Calculated properties

Within HSE06+D3(BJ), vanadium on the Ge site in GeS₂ (P4₂/nmc, tetragonal) (1 in 8) (remark: doubtful: it includes the strain energy of another functional's geometry) is found to have a substitutional energy of -0.99 eV. Within DD-r2SCANH, HfO₃Sr (P4/mbm, tetragonal) is found to have a median energy of optical excitations of 11.61 eV. Within BEEF-vdW, a neutral B vacancy (V(B)) in BCaGe₂Ru₂ (P4/mmm, tetragonal) (24-atom cell, from the pure elements) (remark: doubtful: it includes the strain energy of another functional's geometry) is found to have an energy of formation of -0.81 eV. Within GGA-PBEsol, the (11-20) surface of CoCu3In6 (P3m1) (8.9 Å film) is found to have a work function φ of 4.35 eV. As on the Te site (As(Te)) (site 1 of 2) in GeSiTe₂Y₄ (P2/m, monoclinic) (1 in 8) was studied in r²SCAN, where its electronic DOS in a window of about ±0.4 eV centered on the Fermi energy equals 0.289 states/eV per atom. Within HSE, SrLiSn (P-6m2) is found to have a calculated band gap of 0.00 eV. Within GGA-PBEsol, the (010) surface plane of BGaInP₃ (Cm, monoclinic) (9.1 Å film) is found to have a VBM depth below vacuum of 5.27 eV. In on the Sn site (In(Sn)) in Pd₄ScSn₂Y (R-3m, rhombohedral) (1 in 8) was studied in SevenNet-l3i5 (machine-learned potential), where its substitutional energy equals 0.03 eV. Within optB88-vdW, Bi on the Zn site (Bi(Zn)) in KLiO₂Zn (C2/m, monoclinic) (1 in 6) is found to have a net magnetic moment of the simulation cell (spin only) of 0.999 μB and a largest atomic spin magnetic moment of 0.318 μB. In₄S₃Se₅Zn₂ (Pm, monoclinic) was studied in rev-vdW-DF2, where its mass per unit volume equals 5.072 g/cm3, its ⟨dNN⟩ equals 2.518 Å, its a equals 6.925 Å, its lattice parameter b equals 4.002 Å, its unit cell dimension c equals 12.97 Å and its conventional unit cell angle β equals 100.1 degrees. Ni₅Pd₂Pt₂ (C2/m, monoclinic) was studied in EAM (force field) (remark: without LO-TO splitting), where its ω_max(Γ) equals 249 1/cm. Ga on the Hg site (Ga(Hg)) in HgO₂Rb₂ (I4/mmm, tetragonal) (1 in 9) was studied in r²SCAN, where its a equals 4.140 Å, its unit cell dimension c equals 14.21 Å, its doped-site bond distance d_avg, averaged over the 2 nearest neighbours equals 1.760 Å and its volumetric strain based on volume per atom equals -0.032 %.